| Formula | Symmetry | Functional | Remark | Result |
|---|---|---|---|---|
| trigonal ScAlPAs | #156 | WC | - | hole conductivity effective mass (directional harmonic mean) 0.390 m_e |
| rhombohedral Zr₂BTe | #166 | PET-OMat-S (machine-learned potential) | - | wavenumber of the lowest-lying optical phonon at the Brillouin zone centre (negative if imaginary) 119.3 cm-1 |
| rhombohedral ZnCd₄Se₅ (zinc cadmium selenide) | #160 | r2SCAN | - | ρ 5.476 g cm⁻³; average nearest-neighbor distance 2.593 Å; unit-cell parameter a 4.264 Å; unit-cell edge length c 52.57 Å; average nearest-neighbor distance at the 4-coordinate Zn site 2.530 Å |
| tetragonal MgK₂ZnH₂F₄ | #139 | PBEsol | - | formation energy per atom -2.0 eV/atom |
| tetragonal Nb₅VAl₂ intermetallic | #139 | r2SCAN | - | formation energy per atom -0.2 eV/atom |
| trigonal GaBAsSb | #156 | r2SCAN+D4 | - | formation energy per atom 0.2 eV/atom |
| orthorhombic Hf₅SnSe₁₂ (hafnium tin selenide) | #22 | PBEsol | - | volume 25 Å³ per atom |
| cubic MgTaCu₂ intermetallic | #225 | r2SCAN | - | volume 15 Å³ per atom |
| tetragonal CaZn₂SSe₂ | #119 | PET-OMAD-S (machine-learned potential) | without LO-TO splitting | top zone-centre optical mode 293 cm-1 |
| orthorhombic La₄O₄TeS | #65 | r2SCAN | - | unit-cell parameter a 5.737 Å; b 12.91 Å; unit-cell edge length c 5.737 Å; ρ 6.091 g cm⁻³; average nearest-neighbor distance 2.596 Å; minimum distance from La to its nearest neighbors 2.371 Å |
| tetragonal MoGaSb (molybdenum gallium antimonide) | #107 | r2SCAN | doubtful | resistivity ρ at 300 K 45 μΩ·cm |
| tetragonal Rb₂NaTiOF₅ | #107 | r2SCAN+D3(BJ) | - | formation energy per atom -3.3 eV/atom |